Computed values

Bi1 Pd2 Sn1 [Pmmn, no. 59] by r²SCAN => intensity reflection coefficient at 450 nm 60 %, intensity reflection coefficient at 550 nm 68 %, intensity reflection coefficient at 633 nm 73 %, intensity reflection coefficient at 650 nm 74 %
In9SnTe6 [I4/m] by r2SCAN+rVV10 => intensity reflection coefficient at 450 nm 61 %, intensity reflection coefficient at 550 nm 63 %, intensity reflection coefficient at 633 nm 63 %, intensity reflection coefficient at 650 nm 63 %
La2 Sr1 Zn6 [P6/mmm, no. 191] by r²SCAN => intensity reflection coefficient at 450 nm 54 %, intensity reflection coefficient at 550 nm 59 %, intensity reflection coefficient at 633 nm 65 %, intensity reflection coefficient at 650 nm 66 %
Cu2 Sm1 Sn2 [P4/nmm, no. 129] by r²SCAN => intensity reflection coefficient at 450 nm 54 %, intensity reflection coefficient at 550 nm 55 %, intensity reflection coefficient at 633 nm 54 %, intensity reflection coefficient at 650 nm 54 %
B6 Nb1 Zr2 [P6/mmm, no. 191] by r²SCAN => intensity reflection coefficient at 450 nm 48 %, intensity reflection coefficient at 550 nm 47 %, intensity reflection coefficient at 633 nm 48 %, intensity reflection coefficient at 650 nm 47 %
CaCu5-type SrCu5 [P6/mmm] by r²SCAN => intensity reflection coefficient at 450 nm 55 %, intensity reflection coefficient at 550 nm 61 %, intensity reflection coefficient at 633 nm 63 %, intensity reflection coefficient at 650 nm 67 %
Cu8 Sc3 Zr1 [P3m1, no. 156] by r²SCAN => intensity reflection coefficient at 450 nm 49 %, intensity reflection coefficient at 550 nm 57 %, intensity reflection coefficient at 633 nm 56 %, intensity reflection coefficient at 650 nm 58 %
SrMgPdGa2 [Imm2] by r²SCAN => intensity reflection coefficient at 450 nm 59 %, intensity reflection coefficient at 550 nm 64 %, intensity reflection coefficient at 633 nm 61 %, intensity reflection coefficient at 650 nm 62 %
NiRhPt2 [P4/mmm] by r²SCAN => intensity reflection coefficient at 450 nm 67 %, intensity reflection coefficient at 550 nm 72 %, intensity reflection coefficient at 633 nm 73 %, intensity reflection coefficient at 650 nm 73 %
Ba1 Pd5 [P6/mmm, no. 191] by r²SCAN => intensity reflection coefficient at 450 nm 55 %, intensity reflection coefficient at 550 nm 53 %, intensity reflection coefficient at 633 nm 60 %, intensity reflection coefficient at 650 nm 61 %
In1 P2 S3 Y6 [C2/m, no. 12] by r²SCAN => intensity reflection coefficient at 450 nm 29 %, intensity reflection coefficient at 550 nm 30 %, intensity reflection coefficient at 633 nm 35 %, intensity reflection coefficient at 650 nm 37 %
Al8 Hf1 [I4/mmm, no. 139] by r²SCAN => intensity reflection coefficient at 450 nm 76 %, intensity reflection coefficient at 550 nm 76 %, intensity reflection coefficient at 633 nm 75 %, intensity reflection coefficient at 650 nm 75 %